Formula, Symmetry, Theory, Remark, Result
ReK3TeO8, R3m, r2SCAN, -, nearest neighbours (Re–O) 1.72 Å; nearest neighbours (Te–O) 1.82 Å; nearest neighbours (K–O) 2.65 Å
InAu4Ba, C2/m, r2SCAN, -, states at the Fermi level per eV per atom of its element (Ba 5d) 0.38; states at the Fermi level per eV per atom of its element (Au 5d) 0.064; states at the Fermi level per eV per atom of its element (In 5s) 0.12; states at the Fermi level per eV per atom of its element (In 5p) 0.40
ZnCu3La4, Pmm2, r2SCAN, -, absorption of a small sphere in water (400 to 700 nm) 23 μm²/μm³; absorption of a small sphere in water (700 to 1350 nm) 4.5 μm²/μm³
AmRbO3, Pm-3m, r2SCAN, -, distance to the next valence band of its spin 0.32 eV
SnAgRbCl6, P-31c, r2SCAN+rVV10, -, mean Bader basin volume (Rb) 28.8 Å³; mean Bader basin volume (Ag) 19.8 Å³; mean Bader basin volume (Sn) 12.5 Å³; mean Bader basin volume (Cl) 32.8 Å³
MoLi2O3, C2/m, r2SCAN+U, -, hole mass (along a) 2.0 m_e; hole mass (along b) 8.8 m_e; hole mass (normal to the ab plane) 44 m_e
La2SiAt2, P-3m1, r2SCAN shifted to the HSE06 gap + spin-orbit coupling, -, theoretical onset above band gap 0.28 eV; onset of direct absorption at 10 per μm 0.74 eV; direct absorption at 589 nm 18 per μm; efficiency of an ideal solar cell 0.5 μm thick by direct absorption 6.1 %
Y2MgS4, Cmc21, r2SCAN, -, electron density of states mass 0.56 m_e; effective density of conduction states at 300 K 1e+19 per cm³; distance to the next conduction band 0.34 eV; hole mass 0.86 m_e; hole density of states mass 1.5 m_e; effective density of valence states at 300 K 4.6e+19 per cm³
LaIrF6, P-31c, r2SCAN, -, cohesive energy with spin-orbit coupling 4.89 eV/atom
Sn9Ag2Ba3, Immm, r2SCAN, -, absorption of a small sphere in water (400 to 700 nm) 14 μm²/μm³; absorption of a small sphere in water (700 to 1350 nm) 3.8 μm²/μm³
IrCoMnV, Pmmm, r2SCAN, -, "electrons per atom (filled shells, Ir 5d) 8.0; band centre from the Fermi level (filled shells, Ir 5d) -4.02 eV"
Ir7Mg, Fm-3m, r2SCAN, -, "electrons per atom (filled shells, Ir 5d) 7.9; band centre from the Fermi level (filled shells, Ir 5d) -3.52 eV"
CdInBr3, Pnma, r2SCAN+rVV10, -, energy above hull 0.0 meV/atom; cohesive energy 2.61 eV/atom; density 5.27 g/cm³
Gd5C6Cl3, C2/m, r2SCAN, -, mean Bader charge (Gd) 1.79 e; mean Bader charge (C) -1.09 e; mean Bader charge (Cl) -0.79 e
MoVZnO4, C2/c, r2SCAN+U, -, formation energy -2.1 eV/atom
Sn5As4P, I4/mmm, r2SCAN, -, states at Fermi level with spin-orbit coupling 0.32 per eV per atom
C13H18N4O3, C2/c, r2SCAN+rVV10, -, volume 9 Å³/atom
VK4P2S9, Pna21, r2SCAN+rVV10, -, gap slope with pressure -50.0 meV/GPa; theoretical gap slope with log volume 1.12 eV; log moment slope with log volume 0.16; hydrostatic bulk modulus 22.4 GPa
VSnCrO6, P42nm, r2SCAN+U, -, bulk over shear modulus 2.10; longitudinal sound speed 8.03 km/s; transverse sound speed 4.33 km/s; mean sound speed 4.84 km/s; Debye temperature 657 K; minimum lattice thermal conductivity 1.9 W/(m K)
Sc5Sb2, Cmcm, r2SCAN, -, theoretical band gap with spin-orbit coupling 0.00 eV
wolframite-type VFeO4, -, r2SCAN+U, elastically unstable, elastic constant (C44) 73.8 GPa; elastic constant (C55) 115 GPa; elastic constant (C66) 5.8 GPa; elastic constant (C15) 4.8 GPa; elastic constant (C25) -17.8 GPa; elastic constant (C35) 13.1 GPa
C16H14Br2S2, P1, HSE06, -, theoretical least direct gap 4.01 eV; theoretical band gap with spin-orbit coupling 4.01 eV
MoScMg2O6, P1, r2SCAN+U, -, electron mass (along c) 2.2 m_e; electron mass (at 2° from [1−10]) 14 m_e; electron mass (at 6° from [11−1]) 41 m_e
GaIr4La, P6/mmm, r2SCAN, -, field gradient Vzz (Ga) -11.1 ×10²¹ V/m²; field gradient's asymmetry (Ga) 0.00; quadrupole coupling size (Ga) 46.0 MHz; highest NQR line (Ga) 23.0 MHz
Rb2PoCl4, I4/mmm, r2SCAN+rVV10, -, electron mass (in the ab plane) 0.65 m_e; electron mass (along c) 6.2 m_e
Ir6Cr5Mo, Immm, r2SCAN, -, largest spin moment within a sphere 2.74 μB
TaW3, P4/mmm, r2SCAN, -, colour CIELAB (L*) 78; colour CIELAB (a*) 3; colour CIELAB (b*) 2; colour CIELAB (C*) 3
USr2Cs3Te6, C2/m, r2SCAN+rVV10, -, mean Bader basin volume (Cs) 41.2 Å³; mean Bader basin volume (Sr) 21.0 Å³; mean Bader basin volume (U) 22.3 Å³; mean Bader basin volume (Te) 52.9 Å³
EuBiO2I, P21/m, r2SCAN shifted to the HSE06 gap, -, theoretical onset above band gap 0.00 eV; onset of direct absorption at 10 per μm 1.85 eV; direct absorption at 589 nm 17 per μm; efficiency of an ideal solar cell 0.5 μm thick by direct absorption 29.1 %
C6H3ClN2O4, P212121, r2SCAN+rVV10, -, hole mass (along a) 1.6 m_e; hole mass (along c) 2.3 m_e; hole mass (along b) 7.4 m_e
C26H38Cl2N2O4Ru2, P-1, r2SCAN+rVV10, -, electron mass (at 2° from [10−1]) 2.7 m_e; electron mass (at 24° from [1−10]) 11 m_e; electron mass (at 10° from [111]) 30 m_e
OsGe2, C2/m, r2SCAN, -, mean Bader basin volume (Os) 18.2 Å³; mean Bader basin volume (Ge) 14.5 Å³